Relaxed structures from a DFT study of S on O's site next to a vacancy of O in HfO2 (P21/c)

They can include metastable forms and reference structures, such as a clean host or a free molecule. Learned potentials proposed many of the starting structures, and made any amorphous part.

A periodic cell (Hf48O94S, charge +1, net moment 1 μB), relaxed in r2SCAN:
143
Lattice="-4.2421 10.3633 -5.2226 4.2421 10.3633 5.2226 11.0983 -5.1817 -5.2226" pbc="T T T"
Hf 7.641 7.683 -8.833
O 6.095 6.461 -7.922
O 6.608 3.89 -7.719
O 6.633 9.137 -7.71
O 8.487 1.785 -7.064
O 3.341 6.93 -6.996
O 8.336 7.145 -6.805
Hf -0.004 7.968 -6.759
Hf 5.069 2.814 -6.739
Hf 5.077 7.966 -6.716
Hf 7.337 5.409 -6.352
Hf 2.255 10.582 -6.359
Hf 7.308 0.223 -6.328
Hf 2.195 5.388 -6.309
Hf 7.297 10.594 -6.289
O 9.039 -0.832 -6.055
O 9.064 4.328 -6.089
O 9.08 9.593 -6.088
O 3.912 4.313 -6.023
O -1.133 9.496 -5.98
O 3.953 9.532 -6.048
O 10.924 -3.827 -5.322
O 5.733 1.34 -5.349
O 10.848 1.342 -5.323
O 0.625 6.491 -5.33
O 5.723 6.501 -5.32
O 10.842 6.513 -5.345
O 0.652 11.676 -5.342
O 5.726 11.711 -5.322
O 10.843 11.66 -5.332
O 1.24 8.958 -5.159
O 6.237 3.852 -5.122
O 6.23 9.025 -5.103
O 8.035 0.88 -4.433
O 2.936 6.005 -4.391
O 8.023 5.981 -4.393
O 2.911 11.202 -4.396
O 8.03 11.209 -4.391
Hf 9.759 10.134 -4.152
Hf -0.137 10.158 -4.175
Hf 9.731 -0.191 -4.131
Hf 4.678 4.954 -4.13
Hf 9.771 4.967 -4.145
Hf 4.661 10.144 -4.119
Hf 9.769 15.33 -4.142
Hf 6.871 2.397 -3.715
Hf 11.985 2.379 -3.693
Hf 1.793 7.497 -3.696
Hf 6.879 7.535 -3.715
Hf 11.986 7.562 -3.697
S -2.425 10.59 -3.735
Hf 6.864 12.741 -3.696
Hf 11.908 12.708 -3.714
Hf 1.807 12.775 -3.679
O 8.612 8.599 -3.462
O -1.617 13.714 -3.472
O 8.596 -1.725 -3.425
O 3.483 3.428 -3.403
O 8.618 3.436 -3.448
O 3.489 8.615 -3.426
O 3.51 13.827 -3.414
O 8.584 13.818 -3.441
O 5.31 1.262 -2.731
O 10.405 1.26 -2.719
O 0.187 6.426 -2.709
O 5.297 6.431 -2.715
O 10.419 6.436 -2.731
O 0.262 11.63 -2.717
O 5.289 11.617 -2.712
O 10.419 11.609 -2.741
O 5.303 16.802 -2.729
O 5.803 -1.247 -2.523
O 0.687 3.914 -2.48
O 5.8 3.924 -2.505
O 10.913 3.934 -2.511
O 0.631 9.088 -2.535
O 5.798 9.103 -2.498
O 10.907 9.112 -2.511
O 0.671 14.303 -2.51
O 5.805 14.292 -2.494
O 7.625 1.744 -1.811
O 12.679 1.77 -1.771
O 2.489 6.913 -1.774
O 7.609 6.914 -1.8
O 12.723 6.932 -1.788
O 2.519 12.113 -1.771
O 7.597 12.089 -1.798
O 2.501 17.274 -1.802
O 2.489 1.694 -1.702
Hf -0.889 2.806 -1.515
Hf 4.221 2.803 -1.528
Hf 9.35 2.819 -1.53
Hf -0.865 7.949 -1.484
Hf 4.232 7.982 -1.519
Hf 9.336 7.988 -1.534
Hf -0.915 13.171 -1.509
Hf 4.241 13.173 -1.501
Hf 1.318 0.134 -1.098
Hf 1.33 5.384 -1.072
Hf 6.443 5.399 -1.091
Hf 11.556 5.403 -1.094
Hf 1.338 10.595 -1.074
Hf 6.438 10.574 -1.085
Hf 1.325 15.762 -1.091
O 3.054 4.323 -0.815
O 8.166 4.322 -0.821
O 13.286 4.357 -0.841
O 3.052 9.508 -0.828
O 8.167 9.503 -0.822
O 3.05 14.689 -0.804
O 4.859 6.499 -0.102
O 9.981 6.529 -0.115
O 4.869 11.691 -0.096
O 0.167 19.293 0.045
O 5.36 3.828 0.105
O 0.216 3.875 0.131
O 10.479 3.857 0.106
O 0.265 9.027 0.102
O 5.356 9.016 0.11
O 10.487 9.039 0.094
O 0.247 14.196 0.104
O 5.36 14.193 0.132
O 7.179 6.039 0.809
O 12.294 6.047 0.817
O 2.057 11.221 0.817
O 7.171 11.216 0.834
O 2.079 16.464 0.811
O 2.042 6.003 0.853
Hf 3.788 4.952 1.09
Hf 8.915 4.976 1.079
Hf 3.788 10.145 1.082
Hf 8.906 10.149 1.08
Hf 3.782 15.325 1.092
Hf 6.009 7.545 1.519
Hf 11.119 7.564 1.515
Hf 5.996 12.723 1.548
O 2.625 8.616 1.779
O 7.729 8.636 1.803
O 2.615 13.818 1.799
O 4.426 6.439 2.501
O 4.427 11.603 2.511
O 4.937 9.103 2.717
Hf 3.327 7.965 3.684
